Computed values

According to DD-RSH-CAM, Ca incorporated on the Zn sublattice (Ca_Zn) in ordered Mg0.25Zn0.75Se (space group No. 215) (ordered phase of the alloy) (remark: a charge may not be stable) has a transition level above valence band (+2/0) of 0.06 eV and a transition level below conduction band (+2/0) of 3.31 eV.
At the r2SCAN with HSE06 band edges level, Ta incorporated on the In sublattice (Ta_In) in ordered In0.25Al0.75P (space group No. 215) (ordered phase of the alloy) (remark: spin-orbit coupling matters here, and is left out; less sure for a partly filled d or f shell; the host's gap may be too narrow) shows a transition level above valence band (+2/+1) of 0.75 eV, a transition level below conduction band (+2/+1) of 1.65 eV, a transition level above valence band (+1/0) of 1.30 eV and a transition level below conduction band (+1/0) of 1.10 eV.
According to G₀W₀@r2SCAN + r2SCAN relaxation energies, a B interstitial (B_i) in cubic gallium phosphide (remark: a charge may not be stable; a lower state may be missing; not converged with the cell's size; not checked against measurements) has a transition level above valence band (+3/+1) of 0.09 eV.
According to HSE06 hybrid DFT, Nb incorporated on the Ga sublattice (Nb_Ga) in β-gallium oxide (Ga site, CN = 6 (O), d_avg = 2.00 Å, M = 0 μB (q = +2), 1 μB (q = +1)) has a transition level above valence band (+2/+1) of 3.06 eV and a transition level below conduction band (+2/+1) of 1.15 eV.
At the G₀W₀@r2SCAN + r2SCAN relaxation energies level, Bi incorporated on the Mg sublattice (Bi_Mg) in rutile magnesium fluoride (remark: spin-orbit coupling matters here, and is left out; a charge may not be stable; an unsure finite-size correction; the host's gap may be too narrow; not converged with the cell's size; not checked against measurements) shows a transition level above valence band (-2/-3) of 11.13 eV.
At the DD-RSH-CAM level, a Ni interstitial (Ni_i) in alpha-quartz germanium dioxide (space group No. 152) (remark: a lower state may be missing; less sure for a partly filled d or f shell; a charge may not be stable; the carriers may be the host's own; the host's gap may be too wide; this method missed its lab check) shows a transition level above valence band (+4/+3) of 0.23 eV and a transition level below conduction band (+4/+3) of 8.15 eV.
At the DD-PBE0 on r2SCAN geometries level, an extra Ir atom in hydrogenated amorphous silicon carbonitride (SiCN:H) with 21% H (mean over cells' lowest sites) (remark: not checked against measurements; the glass is a bond-switching model; the guest binds to a flaw of the glass in some cells; a charge between them is left out, as it didn't stay on the guest) shows a transition level above valence band (+1/-1) of 2.54 eV.
According to DD-r2SCAN, F on O's site next to La on Hf's site in HfZrO4 (space group Pc) (an ordered alloy, in its lowest form at each charge) (remark: its two charges lie on unlike sites or axes; not checked against measurements) has a transition level above valence band (0/-1) of 5.70 eV, a pressure coefficient of the transition level's height above the valence band (0/-1) of 18 meV/GPa and a pressure coefficient of the transition level's depth below the conduction band (0/-1) of -5 meV/GPa.
According to r2SCAN meta-GGA, As incorporated on the Al sublattice (As_Al) in sapphire (alumina) (spin magnetic moments of 0 and 1 μB in charge states -2 and -3, respectively) (remark: one charge is never the lowest (negative U); this method missed its lab check) has a transition level above valence band (-2/-3) of 6.90 eV and a transition level below conduction band (-2/-3) of 0.25 eV.
At the DD-RSH-CAM level, Au incorporated on the In sublattice (Au_In) in ordered In0.25Al0.75As (space group No. 215) (ordered phase of the alloy) (remark: spin-orbit coupling matters here, and is left out; less sure for a partly filled d or f shell) shows a transition level above valence band (-1/-2) of 1.15 eV and a transition level below conduction band (-1/-2) of 1.11 eV.
According to r2SCAN meta-GGA, an extra Mo atom in amorphous Y2O3 (mean over cells' lowest sites) (remark: not checked against measurements; a learned potential made the glass; charge or spin leaves the guest in some cells) has a transition level above valence band (+1/0) of 3.50 eV.
At the DD-RSH-CAM level, Rh on Si's site in ZrSiO4 (space group I41/amd) (remark: less sure for a partly filled d or f shell; an unsure finite-size correction; a charge may not be stable; the carriers may be the host's own) shows a transition level above valence band (-4/-5) of 7.29 eV and a transition level below conduction band (-4/-5) of 0.70 eV.
According to HSE06 hybrid DFT, the Mn-Be pair (Mn_Ga–Be_Ga) in wurtzite gallium nitride (space group No. 186) (most stable geometry for each charge state) (remark: not checked against measurements) has a transition level above valence band (+1/0) of 0.98 eV, a pressure coefficient of the transition level's height above the valence band (+1/0) of -3 meV/GPa and a pressure coefficient of the transition level's depth below the conduction band (+1/0) of 41 meV/GPa.
According to DD-RSH-CAM, Ba incorporated on the Nb sublattice (Ba_Nb) in rhombohedral lithium niobate (space group No. 161) has a transition level above valence band (+3/+1) of 2.46 eV, a transition level below conduction band (+3/+1) of 3.74 eV, a transition level above valence band (+1/-1) of 2.69 eV, a transition level below conduction band (+1/-1) of 3.50 eV, a transition level above valence band (-1/-3) of 3.10 eV and a transition level below conduction band (-1/-3) of 3.09 eV.
According to DD-r2SCAN, the Si-Bi pair (Si_i–Bi_Si) in c-silicon (spin magnetic moments of 0 and 1 μB in charge states +3 and +2, respectively) (remark: one charge is never the lowest (negative U); the pair isn't bound at some charges) has a transition level above valence band (+3/+2) of 0.25 eV and a transition level below conduction band (+3/+2) of 0.90 eV.
At the PBEsol on r2SCAN geometries level, an extra Ti atom in amorphous Si3N4 (mean over cells' lowest sites) (remark: not checked against measurements; a learned potential made the glass; the guest binds to a flaw of the glass in some cells) shows a transition level above valence band (+1/0) of 1.38 eV.
At the G₀W₀@r2SCAN + r2SCAN relaxation energies level, Sn incorporated on the Se sublattice (Sn_Se) in ordered ZnSe0.25S0.75 (space group No. 215) (ordered phase of the alloy) (remark: the host's gap may be too narrow; not converged with the cell's size; not checked against measurements) shows a transition level above valence band (-1/-2) of 2.99 eV.
At the G₀W₀@r2SCAN + r2SCAN relaxation energies level, Bi incorporated on the B sublattice (Bi_B) in boron nitride (space group No. 216) (remark: spin-orbit coupling matters here, and is left out; not converged with the cell's size; the host's gap may be too narrow; not checked against measurements) shows a transition level above valence band (+1/0) of 4.28 eV.
According to HSE06 hybrid DFT, a vacancy of O next to a vacancy of O in monoclinic HfO2 (space group P21/c) (on the O site with 4 Hf neighbours at a mean 2.20 Å and the O site with 3 Hf neighbours at a mean 2.08 Å, net spin 0 μB at charge +2 and 1 μB at charge +1, in a metastable form at charge +2) (remark: the pair isn't bound at some charges) has a transition level above valence band (+2/+1) of 3.63 eV and a transition level below conduction band (+2/+1) of 2.09 eV.
At the HSE06 hybrid DFT level, Co on Li's site in ferroelectric LiTaO3 (space group R3c) (remark: less sure for a partly filled d or f shell; the carriers may be the host's own; a charge may not be stable; the host's gap is unsure; this method missed its lab check) shows a transition level above valence band (+4/+3) of 0.41 eV and a transition level below conduction band (+4/+3) of 5.02 eV.
At the HSE06 on r2SCAN geometries level, an added Au atom in a-HfSiO4 (energetically preferred site of each cell, arithmetic mean over cells) (remark: not checked against measurements; a learned potential made the glass) shows a transition level above valence band (+3/+2) of 0.86 eV, a transition level above valence band (+2/+1) of 1.18 eV and a transition level above valence band (+1/-1) of 3.53 eV.
According to r2SCAN with HSE06 band edges, Co incorporated on the Ti sublattice (Co_Ti) in ordered PbZr0.5Ti0.5O3 (space group No. 160) (remark: not converged with the cell's size; less sure for a partly filled d or f shell; the host's gap is unsure; this method missed its lab check) has a transition level above valence band (+4/+1) of 0.42 eV and a transition level below conduction band (+4/+1) of 3.46 eV.
According to HISS, a substitutional Au impurity (Au_C) in diamond (carbon) (spin magnetic moments of 3 and 2 μB in charge states 0 and -1, respectively) (remark: this method missed its lab check) has a transition level above valence band (0/-1) of 3.86 eV and a transition level below conduction band (0/-1) of 2.16 eV.
According to r2SCAN meta-GGA, the Ge-F pair (Ge_La–F_O) in hexagonal lanthanum oxide (most stable geometry for each charge state) (remark: its two charges lie on unlike sites or axes; not checked against measurements) has a transition level above valence band (+2/0) of 2.60 eV, a pressure coefficient of the transition level's height above the valence band (+2/0) of 8 meV/GPa and a pressure coefficient of the transition level's depth below the conduction band (+2/0) of -7 meV/GPa.